Computed values

At the PET-OMat-S (machine-learned potential) level, Sn2Pb2S3Te [Pmmm] shows a lowest optical phonon at the zone centre (negative if imaginary) of -111.4 cm⁻¹. At the DFT (PBEsol) level, AgAl [R-3m] shows a density of states within about 0.2 eV of the Fermi level of 0.363 states/eV per atom. According to r2SCAN meta-GGA, Tl2V3Sc3C2 [P-4m2] has a density of states within about 0.2 eV of the Fermi level of 0.408 states/eV per atom, a spin polarisation near the Fermi level of 34.38 % and a largest spin moment on one atom of 1.919 μB. At the PET-MAD-S 1.6 (machine-learned potential) level, Ta2GeSn [P-6m2] shows a formation energy of 1.3 eV/atom.